First-principles data

[DFT-PBEsol] AgBSeS (No. 9): K0 = 28 GPa
[PET-OMAD-S (machine-learned potential)] LaScCu2Ga2 (No. 164), at 3 GPa: atomic volume = 18.0 Å3/atom